amorphous InGaZnO4 (cooled at 270 K/ps), Ga atom (bonded to 4 O; 3.47 Å from the defect) at an O vacancy (charge +2; the missing O was bonded to 2 In and 1 Ga; nearest metals Ga at 1.9 Å, In at 2.4 Å, In at 2.6 Å, Ga at 3.5 Å and Ga at 3.5 Å) | HSE06 on r²SCAN geometries (remark: such values missed their lab check; a learned potential made the glass; the sign means little, as η is near 1) | quadrupole coupling C_Q of ⁷¹Ga 17.0 MHz
fluorinated (-111) facet of m-HfO₂ carrying 18.3 F per nm², one impact of a neutral 35 eV Ar atom, incident along the normal, on a line that passes 1.14 Å from F 1.0 Å above the top and 1.30 Å from Hf 0.5 Å below the top, slab at 0 K, at the moment of the greatest force on the projectile | r²SCAN molecular dynamics (remark: one trajectory, not a mean) | force on the projectile 21.6 eV/Å | distance from the projectile to the nearest F atom 1.66 Å | depth of the projectile (below the host's highest atom, negative above it) -1.80 Å | kinetic energy of the projectile 24.77 eV
isolated neutral Zr–Cs diatomic system, lowest electronic state found, relative to the separate atoms | scalar-relativistic ωB97M-V (remark: not checked against measurements) | interaction energy (0.8 Å apart) 640.6 eV | interaction energy (0.9 Å apart) 414.2 eV | interaction energy (1 Å apart) 278.2 eV | interaction energy (1.1 Å apart) 190.6 eV | interaction energy (1.2 Å apart) 132.1 eV | interaction energy (1.3 Å apart) 92.41 eV
isolated neutral Sb–W diatomic system, lowest electronic state found, positive if the W end is positive | scalar-relativistic r²SCAN | dipole moment (1.5 Å apart) -0.45 D | dipole moment (1.6 Å apart) 0.17 D | dipole moment (1.8 Å apart) 1.69 D | dipole moment (2 Å apart) 2.44 D | dipole moment (2.2 Å apart) 2.87 D | dipole moment (2.4 Å apart) 3.04 D
Nd-substituted polar orthorhombic ZrO₂ with Nd on 12.5% of cation sites and 3.12% of the O sites vacant to compensate it, stress-free, one quasi-random Zr28Nd4O62 cell | GGA-PBEsol (remark: not checked against measurements; the polar phase is strongly distorted) | mean optical permittivity 5.37
adsorbate-free Cu (111) facet, C atom (in C3H7Cl2Si; bonded to 2 H, C and Si) of reacted Si(nPr)Cl3 (split into C3H7Cl2Si (on Cu) and Cl (on Cu)), coverage 1.14 per nm² | PBEsol ΔSCF on r²SCAN+rVV10 geometries (remark: not checked against measurements; other products may be lower) | core-level C 1s binding-energy shift (relative to C bonded to 2 H, C and Si in gaseous Si(nPr)Cl3, after adding the adsorbate-free surface's work function) -1.86 eV
Σ17 (223)[1-10] symmetric tilt grain boundary in L12 Al3Sc | r²SCAN + Landauer transport (remark: this method missed its lab check on pure metals' clean boundaries) | specific resistance 1.57 fΩ m² | mean electron reflection probability 46.4 % | Landauer conductance per area 0.2964 ×10¹⁵ S/m²
Pbcn HfO₂ with 12.5% Ta on the cation sublattice and 3.12% of the cation sites left vacant for charge compensation, stress-free, one quasi-random Hf27Ta4O64 cell | LDA (remark: not checked against measurements) | energy relative to the polar Pca21 phase 97.6 meV per formula unit
gaseous Zr(O)H2, name: dihydridooxozirconium | ωB97M-V//ωB97X-D3(BJ) | change in the cation's energy on relaxing from the neutral's geometry (the cation is rearranged) -3.09 eV | change in the anion's energy on relaxing from the neutral's geometry -0.09 eV
*CoH(PF₂)(PF₃) → *Co(PF₂)(PF₃) + *H on the Al/Co-terminated CoAl(110) facet | rev-vdW-DF2 (remark: this method missed its lab check) | activation barrier from the adsorbed reactant 0.14 eV
MnP-type tungsten phosphide | rev-vdW-DF2 (remark: not checked against measurements) | harmonic enthalpy of formation at 298 K (from solid W and black phosphorus) -0.384 eV/atom
bare CoSi₂(111) slab whose topmost trilayer is Si–Co–Si, surface Co atom (bonded to 5 Si, and to O of the adsorbate; 0.5 Å below the adsorbate-free surface's top heavy atom) beside reacted O3 (split into 2 × O (on Si) and O (on Co and Si)), coverage 0.91 per nm² | r²SCAN+rVV10 (remark: other products may be lower) | shortest bond length Co-Si 2.24 Å | longest bond length Co-Si 2.36 Å | bond length Co-O (to the adsorbate) 1.99 Å